According to DFT (PBEsol), the (100) surface of Al2InPAs2 (I-4m2, #119) (d_slab = 10.1 Å) has an E_surf of 0.76 J m-2.

According to DFT (PBEsol), the (11-20) surface of CuPt-ordered Ga2AsSb (R3m, #160) (d_slab = 4.2 Å) has an E_surf of 0.48 J m-2.

At the DFT (LDA) level, the (10-10) surface of Sn3SSe2 (P-3m1, #164) (d_slab = 14.4 Å) (remark: doubtful: it includes the strain energy of another functional's geometry) shows an E_surf of 0.48 J m-2.

At the SCAN level, the (110) surface of zinc-blende AlN (d_slab = 6.2 Å) (remark: doubtful: it includes the strain energy of another functional's geometry) shows an E_surf of 2.47 J m-2.

According to PET-MAD-S 1.6 (machine-learned potential), the (0001) surface of hexagonal WSi2 (P6222, #180) (d_slab = 11.0 Å) has an E_surf of 1.82 J m-2.

At the DFT (PBEsol) level, the (001) surface of SnAuNi2 (Cmcm, #63) (d_slab = 6.5 Å) shows an E_surf of 1.27 J m-2.

At the DFT (PBEsol) level, the (100) surface of RhLaSi3 (I4mm, #107) (d_slab = 10.6 Å) shows an E_surf of 1.34 J m-2.

According to PET-MAD-S 1.6 (machine-learned potential), the (110) surface of W2Mo (Cmme) (5.1 Å film) has an E_surf of 3.50 J m-2.

At the DFT (PBE) level, the (110) surface of Li (Im-3m) (12.1 Å film) shows an E_surf of 0.47 J m-2.

According to DFT (LDA), the (110) surface of rutile HfO2 (P42/mnm, #136) (d_slab = 10.1 Å) has an E_surf of 1.48 J m-2.

At the DFT (PBEsol) level, the (111) surface of TaRu3 (Pm-3m) (8.9 Å film) shows an E_surf of 2.63 J m-2.

According to RPBE, the (11-20) surface of Cd3MgSSe3 (R3m, #160) (d_slab = 6.4 Å) (remark: doubtful: it includes the strain energy of another functional's geometry) has an E_surf of 0.30 J m-2.

As measured, ZnTe (F-43m) has a surface energy of 0.56 J/m² ((110) face, fracture energy, fracture experiments). At the DFT (LDA) level, the (11-20) surface of wurtzite ZnTe (d_slab = 8.7 Å) (remark: doubtful: it includes the strain energy of another functional's geometry) shows an E_surf of 0.44 J m-2.

At the PET-MAD-S 1.6 (machine-learned potential) level, the (11-20) surface of 6R-CaSi2 (R-3m, #166) (d_slab = 3.8 Å) shows an E_surf of 0.87 J m-2.

At the vdW-DF-cx level, the (100) surface of Fe2SeTe (Pmmn, #59) (d_slab = 7.8 Å) (remark: doubtful: it includes the strain energy of another functional's geometry) shows an E_surf of 0.79 J m-2.

At the MACE-MPA-0+D3(BJ) (machine-learned potential) level, the (110) surface of half-Heusler BiPtY (d_slab = 9.5 Å) shows an E_surf of 1.38 J m-2.

At the EAM (force field) level, the (010) surface of Ni2Fe3 (Fmmm, #69) (d_slab = 7.5 Å) shows an E_surf of 1.62 J m-2.

According to DFT (PBEsol), the (001) surface of AgW2 (Fmmm, #69) (d_slab = 6.9 Å) has an E_surf of 4.03 J m-2.

At the DFT (PBEsol) level, the (11-20) surface of InCuSe2 (P3m1, #156) (d_slab = 4.1 Å) shows an E_surf of 0.30 J m-2.

According to DFT (PBE), the (11-20) surface of CuGaAsBr (R3m) (8.1 Å film) has an E_surf of 0.29 J m-2.

According to r2SCAN+D3(BJ)-ATM, the (110) surface of K2NaAlF6 (Fm-3m) (8.6 Å film) has an E_surf of 0.70 J m-2.

According to PET-OMAD-S+D3(BJ) (machine-learned potential), the (110) surface of chalcopyrite AgInSe2 (I-42d) (4.4 Å film) has an E_surf of 0.51 J m-2.

At the DFT (PBE) level, the (110) surface of zinc-blende GaN (d_slab = 20.7 Å) (remark: doubtful: it includes the strain energy of another functional's geometry) shows an E_surf of 1.82 J m-2.

According to DFT (PBE), the (010) surface of W2VN3 (Amm2, #38) (d_slab = 7.1 Å) has an E_surf of 2.12 J m-2.